HCl adsorption on Si-terminated MnP-type RhSi(011), axes ordered b < a < c; detailed balance with unit sticking on r2SCAN+rVV10//rev-vdW-DF2 (remark: the same calculation in rev-vdW-DF2 missed its lab check on binding energies); lg(k$_{des}$/s⁻¹) at T = 200 °C: 10.4; lg(k$_{des}$/s⁻¹) at T = 300 °C: 11.0; lg(k$_{des}$/s⁻¹) at T = 400 °C: 11.4
polar orthorhombic (Pca21) Hf0.5Zr0.5O2 with La on 3.12% of the cation sites, Sc on 3.12% of the cation sites and compensating vacancies on 1.56% of the O sites, stress-free, one quasi-random Hf15Zr15LaScO63 cell, uniform polarization reversal with the polar and spacer layers swapping roles; DFT-LDA (remark: not checked against measurements); energy of the switched state relative to the initial state, with the dopant sites unchanged: 17.9 meV per formula unit; P$_s$ along c (ΔP/2): 51.1 μC/cm2
Si-terminated NiSi$_2$(111) with an adlayer of CHC, surface cell area 1.15 nm²; rev-vdW-DF2 (remark: the surface itself rearranges; at best metastable in rev-vdW-DF2; may be far too high, as forms that rebuild the surface were set aside); surface work function at 13.9 adsorbates/nm²: 3.19 eV; Bader net charge per adsorbed species (mean) at 13.9/nm²: -1.44 e
amorphous InGaZnO$_4$ layer capped with amorphous HfO$_2$, interface ID: 2; HISS (remark: one small model of the interface; the same calculation in HSE06 missed its lab check); VBM of a-InGaZnO$_4$ referenced to the VBM of a-HfO$_2$: -0.62 eV; CB offset for electrons in a-InGaZnO$_4$ at the a-HfO$_2$ barrier, E$_C$(a-HfO$_2$) − E$_C$(a-InGaZnO$_4$): 3.42 eV